Calculated properties

Within PBEsol on HSE06 bands + spin-orbit coupling, Li2ZrN2 (P-3m1) ((0001) plane strained biaxially by +0.8%) (remark: doubtful) is found to have a μn (300 K, normal to strain plane) of 6.916 cm2/V·s.

Within PET-MAD-S 1.6 (machine-learned potential), WSiC2 (P3m1) is found to have a lowest zone-center optical phonon frequency (negative if imaginary) of 54.05 cm^-1.

Within GW (G₀W₀@PBE), 3C-SiC (F-43m) is found to have a computed lowest direct bandgap of 5.617 eV. Measurements on SiC (F-43m) find a smallest direct gap of 6.0 eV (cubic, 300 K).

AgCuAl (P3m1) was studied in WC, where its DOS within ~0.2 eV of EF equals 0.304 states/eV per atom and its average Fermi velocity equals 9.226 10⁵ m/s.